Relaxed structures from a DFT study of these cases:
- P on Si's site with added H near the interface of HfO2/SiO2 on Si(001)
- P on Si's site near the interface of HfO2/SiO2 on Si(001)

They can include metastable forms and reference structures, such as a clean host or a free molecule. Learned potentials proposed many of the starting structures, and made any amorphous part.

A periodic cell (H5Hf33O130PSi121, charge +2), relaxed in r2SCAN:
290
Lattice="10.8885 0 0 0 10.8885 0 1.0762 -0.3654 37.9438" pbc="T T T"
O 2.858 2.721 0.154
O 8.32 8.106 0.213
Si 4.038 3.846 0.273
Si 9.466 9.259 0.254
Si 1.591 1.727 0.4
Si 2.007 7.037 0.357
Si 4.108 9.38 0.409
Si 7.516 1.79 0.549
Si 7.202 6.96 0.484
Si 9.186 3.572 0.593
Si 0.246 8.135 1.532
Si 2.825 0.043 1.602
Si 5.679 2.77 1.642
Si 8.487 0.012 1.703
Si 3.032 5.453 1.709
Si 5.635 8.184 1.736
Si 0.102 2.754 1.845
Si 8.308 5.373 1.79
Si 4.274 1.366 2.965
Si 9.787 6.782 2.988
Si 1.532 9.519 2.99
Si 7.037 9.562 3.037
Si 1.564 4.147 3.06
Si 4.345 6.792 3.122
Si 9.785 1.284 3.187
Si 6.929 4.09 3.153
Si 5.63 0.014 4.375
Si 2.93 2.725 4.367
Si 8.351 2.693 4.436
Si 0.216 5.476 4.432
Si 2.914 8.176 4.38
Si 8.405 8.154 4.361
Si 5.647 5.454 4.532
Si 0.258 10.824 4.487
Si 6.982 1.347 5.777
Si 1.608 1.359 5.785
Si 4.25 4.065 5.798
Si 9.736 4.077 5.771
Si 1.569 6.83 5.777
Si 7.061 6.824 5.804
Si 4.287 9.528 5.759
Si 9.736 9.484 5.791
Si 8.362 -0.019 7.111
Si 0.213 2.713 7.133
Si 5.636 2.711 7.134
Si 2.907 5.455 7.133
Si 5.662 8.178 7.14
Si 2.952 0 7.158
Si 8.399 5.434 7.164
Si 0.207 8.143 7.16
Si 9.717 1.341 8.478
Si 4.318 1.358 8.526
Si 1.559 4.1 8.498
Si 7 4.062 8.493
Si 4.291 6.792 8.492
Si 9.751 6.791 8.542
Si 1.568 9.511 8.5
Si 7.031 9.534 8.511
Si 11.054 -0.044 9.836
Si 2.951 2.76 9.835
Si 5.696 0.009 9.885
Si 8.34 2.683 9.854
Si 5.65 5.428 9.856
Si 11.103 5.43 9.905
Si 2.944 8.158 9.861
Si 8.376 8.164 9.882
Si 1.563 1.356 11.079
Si 9.675 4.058 11.197
Si 6.99 6.798 11.217
Si 4.346 9.511 11.204
Si 7.036 1.337 11.314
Si 4.32 4.083 11.263
Si 1.583 6.817 11.251
Si 9.709 9.515 11.286
Si 2.958 0.052 12.414
Si 11.046 2.623 12.429
Si 2.979 5.479 12.613
Si 8.344 5.459 12.578
Si 5.698 8.168 12.635
Si 11.103 8.164 12.626
Si 8.332 -0.072 12.727
Si 5.659 2.714 12.67
Si 1.492 4.043 13.697
Si 1.683 9.588 13.796
Si 4.299 1.259 13.944
Si 9.791 1.3 13.946
Si 7.045 4.084 14.032
Si 9.717 6.786 13.973
Si 4.258 6.918 14.056
Si 6.984 9.453 14.192
Si 2.578 2.448 14.95
Si 10.931 5.164 15.119
Si 0.563 0.179 15.217
P 5.853 5.722 15.247
Si 8.754 2.922 15.251
Si 3.284 8.762 15.303
Si 5.102 10.38 15.312
Si 8.197 7.8 15.485
O 1.562 1.417 15.686
O 9.859 4.048 15.723
O 6.962 6.672 15.827
H 3.64 4.124 16.221
H 0.862 5.782 16.186
O 3.036 3.367 16.392
O 8.213 2.121 16.561
O 5.04 5.27 16.569
O 11.192 10.248 16.606
H 5.39 -0.051 16.7
O 2.469 8.625 16.74
O 8.825 8.031 16.975
Si 1.256 9.345 17.59
O 6.536 3.598 17.772
Si 7.878 2.697 18.045
O 10.003 5.892 17.983
Si 2.551 3.368 18.071
O 1.07 3.99 18.1
Si 5.374 4.642 18.109
Si 9.738 7.48 18.228
O 11.174 8.224 18.218
O 2.689 1.865 18.539
O 9.245 3.442 18.519
O 3.857 4.213 18.548
Si 10.478 4.506 18.7
O 1.945 10.25 18.73
O 7.338 1.568 19.022
O 5.964 5.614 19.224
Si 2.072 0.746 19.572
O 8.96 7.735 19.633
O 0.592 1.322 19.904
O 6.657 10.092 19.988
O 10.738 4.779 20.241
O 9.136 0.325 20.34
Si 7.521 0.559 20.28
Si 6.403 5.244 20.784
O 2.971 0.596 20.878
Si 10.373 1.074 21.048
O 7.838 4.559 20.995
Si 9.183 8.023 21.232
O 5.273 4.218 21.366
Hf 5.978 8.853 21.362
O 6.401 6.715 21.459
O 10.374 8.979 21.529
O 3.234 5.784 21.634
O 7.117 1.193 21.691
O 4.122 8.252 21.779
O 10.01 2.458 21.874
Hf 9.7 4.494 21.865
O 2.886 3.154 22.133
O 9.306 6.61 22.069
O 1.534 7.722 22.131
O 7.863 8.62 22.069
Si 3.891 4.402 22.174
O 10.987 0.3 22.328
Si 3.005 7.221 22.337
O 5.334 10.34 22.599
Hf 3.181 1.06 22.819
O 11.291 4.835 23.133
Hf 0.679 9.255 23.112
Hf 7.582 6.7 23.346
O 2.566 9.979 23.277
Hf 6.579 0.87 23.585
O 4.919 2.007 23.609
O 1.586 1.839 23.696
O 3.836 4.646 23.822
O 6.469 5.06 23.777
O 8.857 4.893 23.926
Hf 10.431 1.56 23.971
O 8.408 2.019 24.009
O 3.35 7.259 24.011
O 5.867 7.677 23.984
Hf 1.849 3.852 24.169
Hf 4.41 9.243 24.157
O 11.459 7.849 24.644
Hf 10.428 6.055 24.741
O 10.637 10.623 24.729
O 8.737 7.483 24.788
O 6.214 10.168 24.908
O 3.712 0.363 25.041
Hf 7.491 3.642 25.003
Hf 5.036 5.962 24.96
O 11.007 3.099 25.248
O 1.385 5.504 25.451
O 6.587 1.696 25.567
Hf 4.548 2.229 25.759
O 2.718 3.033 25.88
O 5.581 4.047 25.883
Hf 2.15 7.339 26.008
O 3.71 8.796 26.039
O 6.701 6.293 26.286
O 3.758 6.051 26.484
O 8.597 9.792 26.525
O 9.794 6.014 26.606
Hf 6.807 -0.237 26.787
O 1.453 0.799 26.837
Hf 8.296 7.611 26.794
Hf 10.513 10.445 26.793
O 7.991 3.781 26.888
O 1.271 9.137 26.864
Hf 3.005 10.492 26.922
O 9.921 1.48 27.021
Hf 0.932 2.736 27.161
O 4.693 0.88 27.349
O 6.503 8.811 27.559
Hf 6.505 4.934 27.872
O 9.963 7.959 28.026
O 1.941 6.92 28.059
O 7.27 1.145 28.199
O 10.385 3.935 28.197
O 2.247 3.799 28.308
Hf 8.871 2.515 28.377
O 4.913 3.647 28.385
Hf 3.367 5.487 28.479
O 8.011 6.194 28.53
Hf 9.945 5.87 28.761
O 5.219 6.386 28.829
O 2.758 9.742 28.867
O 10.614 10.352 28.866
Hf 0.824 8.529 28.979
Hf 5.601 1.894 29.207
O 0.92 1.884 29.334
O 7.293 3.496 29.393
Hf 5.765 8.326 29.394
O 5.411 10.484 29.644
O 3.73 1.519 29.889
O 11.07 6.947 30.109
Hf 2.352 2.979 30.198
O 9.274 1.903 30.266
O 2.916 5.117 30.366
O 7.376 8.197 30.375
Hf 3.612 10.374 30.519
Hf 10.895 0.506 30.584
O 9.53 4.687 30.735
O 4.398 8.477 30.883
O 0.903 9.377 30.882
O 5.845 2.524 31.23
Hf 7.922 3.264 31.393
O 1.938 0.876 31.595
O 1.049 3.709 31.64
Si 7.704 8.414 31.944
Si 10.571 4.522 31.953
O 3.494 3.391 32.068
O 7.067 4.943 32.077
Hf 11.157 7.882 32.142
O 9.167 7.855 32.208
O 9.874 0.11 32.269
O 2.391 7.225 32.253
O 7.455 9.965 32.299
Si 4.825 2.61 32.508
Hf 2.512 5.199 32.452
O 7.799 1.722 32.622
O 11.23 5.83 32.621
O 3.201 9.849 32.686
O 6.493 7.604 32.765
Si 8.399 0.26 32.911
O 4.255 1.125 32.872
O 4.716 5.955 32.941
Si 2.739 0.487 32.983
Hf 4.049 7.965 32.959
O 9.755 3.604 33.056
Si 6.366 5.95 33.094
O 5.433 3.321 33.845
O 11.192 8.725 33.936
O 1.919 0.787 34.307
O 2.427 5.203 34.415
O 8.255 0.073 34.536
O 7.174 5.841 34.51
Si 9.975 3.445 34.716
O 3.405 7.623 34.817
O 11.499 2.89 35.068
O 3.48 2.542 35.335
O 8.782 2.516 35.254
O 9.631 4.917 35.279
O 9.249 7.47 35.252
Si 1.947 1.963 35.432
Si 5.106 2.798 35.369
Si 2.433 6.456 35.434
Si 10.748 8.137 35.362
Si 7.806 1.247 35.547
O 6.192 1.573 35.523
Si 8.476 6.061 35.467
O 11.816 6.983 35.741
O 5.432 3.801 36.621
O 10.797 9.221 36.609
O 1.853 1.272 36.903
O 2.865 5.881 36.9
O 7.86 5.986 36.974
O 8.153 0.781 37.051
H 5.84 9.59 37.15
H 10.757 3.642 37.216
O 4.101 7.879 37.886

A periodic cell (H5Hf33O130PSi121, charge +2), relaxed in r2SCAN:
290
Lattice="10.8885 0 0 0 10.8885 0 1.0762 -0.3654 37.9438" pbc="T T T"
O 2.882 2.707 0.163
O 8.348 8.088 0.223
Si 9.487 9.247 0.24
Si 4.058 3.835 0.26
Si 2.032 7.02 0.34
Si 1.611 1.713 0.389
Si 4.14 9.361 0.39
Si 7.54 1.775 0.529
Si 7.225 6.944 0.473
Si 9.217 3.554 0.574
Si 0.274 8.121 1.527
Si 2.856 0.026 1.589
Si 5.707 2.754 1.635
Si 8.508 -0.002 1.699
Si 3.053 5.438 1.708
Si 5.661 8.169 1.733
Si 0.126 2.738 1.844
Si 8.341 5.352 1.776
Si 4.303 1.347 2.948
Si 9.817 6.761 2.97
Si 1.564 9.502 2.974
Si 7.066 9.544 3.027
Si 1.591 4.127 3.051
Si 6.961 4.071 3.137
Si 4.371 6.775 3.111
Si 9.81 1.266 3.177
Si 5.658 -0.004 4.369
Si 2.962 2.703 4.36
Si 8.38 2.675 4.431
Si 0.242 5.457 4.428
Si 8.436 8.13 4.353
Si 2.941 8.16 4.374
Si 5.678 5.43 4.516
Si 0.288 10.803 4.475
Si 4.317 9.507 5.748
Si 1.642 1.331 5.77
Si 7.013 1.326 5.766
Si 4.289 4.04 5.782
Si 9.768 4.054 5.762
Si 1.6 6.811 5.765
Si 7.094 6.793 5.787
Si 9.772 9.457 5.774
Si 8.396 -0.045 7.096
Si 0.252 2.688 7.119
Si 5.667 2.686 7.129
Si 2.949 5.434 7.114
Si 5.694 8.145 7.12
Si 2.979 -0.026 7.154
Si 8.429 5.407 7.159
Si 0.239 8.124 7.155
Si 4.346 1.332 8.516
Si 9.759 1.31 8.458
Si 7.029 4.036 8.485
Si 1.612 4.07 8.468
Si 4.321 6.773 8.481
Si 9.785 6.767 8.531
Si 1.599 9.487 8.5
Si 7.069 9.493 8.477
Si 11.088 -0.062 9.84
Si 5.723 -0.048 9.846
Si 8.38 2.65 9.834
Si 2.985 2.739 9.833
Si 5.676 5.401 9.847
Si 11.164 5.407 9.867
Si 2.977 8.134 9.863
Si 8.403 8.14 9.87
Si 1.608 1.331 11.083
Si 9.763 4.01 11.138
Si 1.633 6.772 11.246
Si 7.015 6.772 11.198
Si 4.384 9.48 11.205
Si 7.089 1.252 11.25
Si 4.358 4.058 11.263
Si 9.746 9.477 11.277
Si 3.015 0.045 12.424
Si 11.098 2.607 12.438
Si 8.438 5.443 12.495
Si 5.702 2.614 12.601
Si 3.001 5.433 12.642
Si 5.722 8.131 12.639
Si 11.142 8.12 12.61
Si 8.365 -0.115 12.724
Si 7.337 3.82 13.7
Si 1.539 3.993 13.74
Si 1.693 9.58 13.758
Si 9.834 1.26 13.929
Si 4.316 1.278 13.972
Si 9.753 6.749 13.96
Si 4.197 6.978 14.067
Si 6.99 9.424 14.183
Si 2.655 2.501 15.106
H 5.88 4.59 15.131
Si 10.966 5.135 15.121
Si 0.598 0.159 15.188
Si 8.804 2.879 15.236
Si 3.257 8.814 15.307
Si 5.12 10.384 15.306
Si 8.196 7.758 15.448
P 5.592 5.928 15.54
O 1.624 1.348 15.638
O 9.888 4.015 15.713
O 7.012 6.55 15.679
H 0.875 5.783 16.181
O 3.064 3.357 16.427
O 8.095 2.193 16.525
O 11.172 10.235 16.565
H 5.44 -0.078 16.696
O 2.458 8.658 16.745
O 8.782 8.006 16.948
O 4.958 5.82 16.953
Si 1.231 9.37 17.59
O 6.403 3.739 17.678
O 10.001 5.909 17.948
Si 7.741 2.817 17.994
Si 2.543 3.387 17.979
O 1.012 3.966 18.058
Si 5.249 4.744 18.217
Si 9.715 7.482 18.209
O 11.137 8.25 18.203
O 9.132 3.522 18.47
O 2.654 1.903 18.57
O 3.771 4.254 18.645
Si 10.447 4.501 18.652
O 1.895 10.285 18.731
O 7.214 1.698 19.006
O 5.944 5.589 19.369
Si 2.031 0.792 19.57
O 8.93 7.733 19.616
O 11.43 1.341 19.915
O 6.606 10.175 19.976
O 10.681 4.771 20.204
O 9.053 0.434 20.315
Si 7.438 0.671 20.252
O 2.911 0.617 20.895
Si 6.383 5.232 20.902
Si 10.317 1.113 21.049
O 7.822 4.564 21.109
Si 9.173 8.042 21.211
Hf 5.977 8.891 21.336
O 5.267 4.191 21.475
O 6.382 6.727 21.537
O 10.379 8.991 21.475
O 7.039 1.285 21.675
O 3.249 5.803 21.656
O 4.132 8.28 21.84
O 9.999 2.493 21.903
Hf 9.71 4.528 21.866
O 7.854 8.656 22.04
O 9.3 6.646 22.08
O 1.536 7.741 22.125
O 2.836 3.185 22.183
Si 3.865 4.414 22.22
O 10.895 0.306 22.331
Si 3.002 7.238 22.355
O 5.349 10.35 22.59
Hf 3.14 1.078 22.824
O 11.288 4.878 23.146
Hf 0.657 9.27 23.09
O 2.537 9.999 23.278
Hf 7.574 6.719 23.364
Hf 6.555 0.907 23.572
O 4.885 2.024 23.616
O 1.543 1.84 23.704
O 6.46 5.081 23.808
O 3.809 4.663 23.865
Hf 10.397 1.569 23.976
O 8.379 2.037 24.011
O 8.849 4.923 23.951
O 3.335 7.27 24.029
O 5.864 7.69 24.043
Hf 4.406 9.251 24.142
Hf 1.819 3.861 24.181
O 11.453 7.868 24.633
O 10.619 10.629 24.733
Hf 10.418 6.079 24.752
O 8.732 7.515 24.805
O 6.196 10.197 24.901
O 3.69 0.378 25.042
Hf 7.482 3.664 25.014
Hf 5.026 5.981 24.983
O 10.98 3.118 25.255
O 1.368 5.521 25.472
O 6.566 1.719 25.568
Hf 4.531 2.248 25.753
O 2.694 3.038 25.89
O 5.569 4.063 25.911
Hf 2.138 7.359 26.004
O 3.699 8.814 26.033
O 6.696 6.302 26.313
O 3.745 6.073 26.502
O 8.581 9.807 26.533
O 9.778 6.029 26.62
Hf 6.79 -0.222 26.776
O 1.434 0.81 26.844
Hf 8.281 7.627 26.803
Hf 10.5 10.453 26.788
O 7.98 3.791 26.904
O 1.256 9.148 26.863
Hf 2.994 10.509 26.91
O 9.905 1.489 27.019
Hf 0.916 2.748 27.159
O 4.676 0.899 27.35
O 6.484 8.828 27.558
Hf 6.493 4.943 27.89
O 9.949 7.974 28.036
O 1.924 6.934 28.065
O 7.254 1.155 28.198
O 10.371 3.941 28.205
O 2.229 3.816 28.312
Hf 8.857 2.521 28.375
O 4.895 3.664 28.415
Hf 3.351 5.504 28.481
O 8.001 6.199 28.552
Hf 9.934 5.879 28.759
O 5.204 6.4 28.842
O 2.749 9.747 28.86
O 10.606 10.364 28.869
Hf 11.704 8.539 28.974
Hf 5.586 1.9 29.203
O 0.912 1.894 29.342
O 7.282 3.497 29.402
Hf 5.755 8.338 29.391
O 5.394 10.49 29.647
O 3.718 1.523 29.896
O 11.057 6.958 30.116
Hf 2.348 2.989 30.192
O 9.262 1.904 30.27
O 2.902 5.131 30.372
O 7.368 8.211 30.373
Hf 3.593 10.376 30.512
Hf 10.888 0.515 30.579
O 9.523 4.685 30.747
O 4.389 8.481 30.886
O 0.909 9.383 30.881
O 5.844 2.514 31.235
Hf 7.917 3.261 31.39
O 1.933 0.877 31.602
O 1.049 3.711 31.646
Si 7.699 8.423 31.939
Si 10.569 4.522 31.958
O 3.496 3.398 32.066
O 7.065 4.942 32.079
Hf 11.152 7.883 32.126
O 9.161 7.868 32.213
O 9.871 0.108 32.269
O 2.385 7.229 32.258
O 7.444 9.974 32.3
Hf 2.506 5.202 32.444
Si 4.821 2.611 32.505
O 7.802 1.73 32.639
O 11.225 5.832 32.624
O 3.201 9.852 32.694
O 6.491 7.608 32.764
Si 8.397 0.262 32.907
O 4.248 1.134 32.891
O 4.715 5.958 32.944
Hf 4.047 7.969 32.949
Si 2.736 0.488 32.984
O 9.763 3.6 33.067
Si 6.365 5.955 33.089
O 5.435 3.322 33.843
O 11.202 8.718 33.933
O 1.919 0.785 34.313
O 2.425 5.196 34.414
O 8.261 0.066 34.534
O 7.177 5.846 34.508
Si 9.981 3.442 34.719
O 3.41 7.622 34.82
O 11.505 2.889 35.081
O 3.487 2.541 35.349
O 8.795 2.511 35.272
O 9.635 4.912 35.289
O 9.257 7.466 35.258
Si 1.953 1.962 35.431
Si 5.113 2.795 35.36
Si 2.439 6.451 35.423
Si 10.759 8.129 35.352
Si 7.813 1.241 35.54
O 6.2 1.573 35.528
Si 8.482 6.058 35.457
O 11.826 6.98 35.753
O 5.444 3.798 36.616
O 10.807 9.216 36.603
O 1.865 1.266 36.904
O 2.878 5.867 36.891
O 8.159 0.761 37.045
O 7.866 5.983 36.97
H 5.873 9.565 37.129
H 10.804 3.63 37.207
O 4.133 7.857 37.882

A periodic cell (H5Hf33O130PSi121, charge +2), relaxed in r2SCAN:
290
Lattice="10.8885 0 0 0 10.8885 0 1.0762 -0.3654 37.9438" pbc="T T T"
O 2.845 2.744 0.165
O 8.309 8.126 0.219
Si 9.457 9.276 0.238
Si 4.029 3.865 0.262
Si 1.998 7.051 0.343
Si 1.581 1.744 0.394
Si 4.097 9.4 0.389
Si 7.509 1.807 0.535
Si 7.194 6.975 0.472
Si 9.179 3.592 0.578
Si 0.238 8.151 1.526
Si 2.82 0.062 1.596
Si 5.672 2.787 1.636
Si 8.478 0.031 1.697
Si 3.022 5.473 1.705
Si 5.623 8.206 1.721
Si 0.089 2.775 1.839
Si 8.303 5.389 1.785
Si 4.266 1.386 2.955
Si 1.553 4.167 3.047
Si 9.778 6.801 2.978
Si 1.524 9.537 2.977
Si 7.025 9.582 3.022
Si 6.919 4.109 3.143
Si 4.331 6.819 3.107
Si 9.773 1.305 3.177
Si 5.622 0.035 4.37
Si 2.919 2.747 4.358
Si 8.34 2.713 4.432
Si 0.205 5.495 4.427
Si 2.901 8.2 4.376
Si 8.393 8.174 4.351
Si 5.632 5.478 4.513
Si 0.248 10.842 4.474
Si 1.594 1.381 5.768
Si 6.972 1.368 5.771
Si 4.237 4.095 5.78
Si 9.724 4.098 5.763
Si 7.042 6.846 5.785
Si 1.554 6.853 5.769
Si 9.722 9.508 5.774
Si 4.276 9.554 5.751
Si 2.938 0.031 7.149
Si 8.356 0.002 7.106
Si 0.202 2.729 7.123
Si 5.623 2.746 7.118
Si 2.896 5.479 7.125
Si 8.371 5.454 7.147
Si 5.652 8.201 7.13
Si 11.071 8.165 7.15
Si 4.304 1.401 8.504
Si 9.71 1.361 8.475
Si 1.551 4.114 8.482
Si 6.99 4.08 8.488
Si 4.288 6.811 8.478
Si 9.711 6.814 8.519
Si 1.552 9.535 8.479
Si 7.026 9.551 8.499
Si 11.046 -0.025 9.834
Si 5.695 0.056 9.842
Si 2.947 2.789 9.839
Si 2.937 8.186 9.834
Si 8.331 2.704 9.855
Si 5.64 5.448 9.856
Si 11.061 5.437 9.856
Si 8.348 8.172 9.892
Si 1.544 1.391 11.071
Si 4.326 9.588 11.141
Si 9.654 4.091 11.197
Si 1.526 6.841 11.162
Si 6.947 6.818 11.243
Si 7.014 1.367 11.307
Si 4.31 4.126 11.275
Si 9.683 9.54 11.277
Si 2.966 0.106 12.399
Si 11.038 2.655 12.427
Si 2.865 5.501 12.558
Si 8.338 5.49 12.602
Si 5.627 8.241 12.604
Si 11.1 8.173 12.584
Si 8.302 -0.058 12.724
Si 5.642 2.729 12.686
Si 1.511 4.01 13.724
Si 1.727 9.561 13.726
Si 3.892 7.212 13.807
Si 9.844 1.246 13.91
Si 4.279 1.291 13.96
Si 7.185 3.952 14.029
Si 9.775 6.789 13.964
Si 6.973 9.443 14.194
H 5.213 6.096 14.497
Si 2.623 2.493 15.079
Si 10.972 5.153 15.126
Si 0.6 0.125 15.175
Si 8.869 2.835 15.264
Si 5.12 10.421 15.311
P 6.158 5.497 15.409
Si 3.29 8.833 15.351
Si 8.294 7.826 15.476
O 1.577 1.354 15.616
O 9.895 4.035 15.723
O 7.139 6.624 15.796
H 0.882 5.801 16.186
O 3.042 3.336 16.395
O 8.279 2.076 16.57
O 5.223 5.33 16.639
O 11.182 10.206 16.559
H 5.397 -0.019 16.703
O 2.46 8.645 16.751
O 8.883 8.067 16.975
Si 1.245 9.367 17.602
O 6.549 3.525 17.765
Si 7.914 2.669 18.047
Si 2.598 3.381 17.961
O 10.025 5.897 17.983
O 1.091 4.002 18.086
Si 5.389 4.579 18.136
Si 9.765 7.479 18.243
O 11.192 8.239 18.256
O 9.261 3.451 18.512
O 2.701 1.905 18.569
O 3.878 4.215 18.568
Si 10.52 4.499 18.687
O 1.931 10.296 18.712
O 7.395 1.527 19.022
O 6.028 5.528 19.252
Si 2.076 0.792 19.566
O 8.971 7.725 19.642
O 0.585 1.337 19.911
O 6.675 10.066 19.998
O 10.742 4.772 20.239
Si 7.542 0.532 20.291
O 9.153 0.289 20.383
Si 6.418 5.197 20.817
O 2.957 0.592 20.884
Si 10.391 1.06 21.064
O 7.851 4.519 21.063
Si 9.194 8.005 21.242
O 5.282 4.18 21.403
Hf 5.99 8.822 21.364
O 6.409 6.68 21.473
O 10.381 8.964 21.546
O 7.119 1.181 21.69
O 3.248 5.764 21.65
O 4.133 8.232 21.801
O 10.025 2.438 21.902
Hf 9.727 4.479 21.866
O 9.321 6.592 22.08
O 1.544 7.704 22.14
O 7.87 8.593 22.078
O 2.876 3.142 22.161
Si 3.894 4.38 22.19
O 11.022 0.287 22.337
Si 3.013 7.2 22.35
O 5.355 10.312 22.599
Hf 3.174 1.044 22.817
O 11.306 4.828 23.148
Hf 0.691 9.239 23.119
Hf 7.592 6.67 23.349
O 2.58 9.96 23.286
Hf 6.584 0.853 23.581
O 4.92 1.984 23.607
O 1.594 1.821 23.725
O 3.844 4.624 23.841
O 6.477 5.037 23.797
O 8.869 4.877 23.943
Hf 10.438 1.545 23.977
O 8.413 1.997 24.019
O 3.356 7.237 24.025
O 5.877 7.652 23.994
Hf 1.856 3.836 24.181
Hf 4.422 9.222 24.156
Hf 10.437 6.041 24.749
O 11.467 7.834 24.654
O 10.639 10.605 24.734
O 8.742 7.467 24.794
O 6.219 10.152 24.911
Hf 7.502 3.623 25.009
Hf 5.043 5.946 24.97
O 3.717 0.348 25.052
O 11.007 3.088 25.257
O 1.389 5.489 25.47
O 6.589 1.68 25.57
Hf 4.551 2.217 25.75
O 2.722 3.02 25.898
O 5.59 4.031 25.904
Hf 2.157 7.327 26.013
O 3.717 8.783 26.044
O 6.702 6.286 26.301
O 3.766 6.038 26.496
O 8.601 9.78 26.528
O 9.795 6.002 26.615
Hf 6.814 -0.244 26.784
O 1.453 0.787 26.845
Hf 8.299 7.6 26.794
Hf 10.518 10.431 26.794
O 7.996 3.769 26.899
O 1.277 9.128 26.868
Hf 3.011 10.485 26.917
O 9.922 1.466 27.026
Hf 0.935 2.725 27.163
O 4.691 0.884 27.356
O 6.503 8.807 27.563
Hf 6.507 4.926 27.878
O 9.97 7.951 28.026
O 1.945 6.911 28.067
O 7.269 1.136 28.204
O 10.387 3.922 28.206
O 2.243 3.793 28.318
Hf 8.873 2.504 28.377
O 4.908 3.653 28.412
Hf 3.373 5.477 28.485
O 8.016 6.184 28.539
Hf 9.949 5.861 28.758
O 5.222 6.383 28.84
O 2.762 9.73 28.867
O 10.616 10.342 28.872
Hf 0.83 8.52 28.978
Hf 5.597 1.887 29.204
O 0.92 1.873 29.343
O 7.293 3.483 29.398
Hf 5.765 8.322 29.393
O 5.407 10.478 29.65
O 3.729 1.512 29.899
O 11.068 6.943 30.116
Hf 2.351 2.972 30.201
O 9.273 1.893 30.273
O 2.912 5.115 30.375
O 7.378 8.198 30.375
Hf 3.607 10.366 30.517
Hf 10.893 0.498 30.584
O 9.528 4.679 30.739
O 4.398 8.471 30.889
O 0.913 9.371 30.884
O 5.846 2.513 31.235
Hf 7.921 3.254 31.389
O 1.938 0.87 31.603
O 1.048 3.703 31.646
Si 7.703 8.411 31.942
Si 10.57 4.517 31.954
O 3.492 3.386 32.073
O 7.067 4.935 32.078
Hf 11.155 7.875 32.131
O 9.165 7.852 32.214
O 9.874 0.1 32.275
O 2.387 7.221 32.257
O 7.451 9.961 32.306
Hf 2.508 5.195 32.448
Si 4.824 2.606 32.507
O 7.801 1.72 32.633
O 11.227 5.824 32.624
O 3.205 9.846 32.695
O 6.492 7.599 32.763
Si 8.399 0.255 32.912
O 4.254 1.126 32.892
O 4.714 5.95 32.944
Si 2.74 0.483 32.987
Hf 4.05 7.961 32.952
O 9.754 3.601 33.061
Si 6.364 5.945 33.089
O 5.432 3.323 33.844
O 11.196 8.723 33.931
O 1.918 0.785 34.312
O 2.42 5.201 34.417
O 8.253 0.071 34.54
O 7.172 5.84 34.508
Si 9.971 3.446 34.715
O 3.406 7.624 34.819
O 11.494 2.891 35.075
O 3.477 2.545 35.344
O 8.781 2.519 35.264
O 9.629 4.918 35.283
O 9.248 7.472 35.254
Si 1.943 1.966 35.428
Si 5.102 2.802 35.362
Si 2.43 6.458 35.425
Si 10.748 8.139 35.351
Si 7.801 1.25 35.541
O 6.188 1.579 35.529
Si 8.475 6.062 35.458
O 11.816 6.991 35.751
O 5.426 3.811 36.615
O 10.79 9.23 36.599
O 1.845 1.279 36.903
O 2.863 5.885 36.897
O 7.856 5.995 36.969
O 8.142 0.784 37.051
H 5.821 9.609 37.126
H 10.759 3.669 37.208
O 4.086 7.899 37.881
